BaZnS2O8 in #147 was studied in MACE-MPA-0 (machine-learned potential) (remark: without LO-TO splitting), where its top optical phonon equals 1083 cm⁻¹. Within PBEsol, TiV2Mn in #225 (remark: without LO-TO splitting) is found to have a top optical phonon of 286 cm⁻¹. Within PET-OMAD-S (machine-learned potential), CsRb3Pb2Sn2 in #6 (remark: without LO-TO splitting) is found to have a top optical phonon of 164 cm⁻¹. Within PBEsol, CaZnSb2 in #139 (remark: without LO-TO splitting) is found to have a top optical phonon of 192 cm⁻¹. Sc3Ag3VS8 in #166 was studied in PET-OMat-S (machine-learned potential) (remark: without LO-TO splitting), where its top optical phonon equals 309 cm⁻¹. Within PET-OMAD-S (machine-learned potential), AgRu2Al3In in #38 (remark: without LO-TO splitting) is found to have a top optical phonon of 399 cm⁻¹. Ti2Fe7 in #69 was studied in r2SCAN (remark: doubtful; without LO-TO splitting), where its top optical phonon equals 430 cm⁻¹. Within PET-OMat-S (machine-learned potential), In2SSe2 in #9 (remark: without LO-TO splitting) is found to have a top optical phonon of 327 cm⁻¹.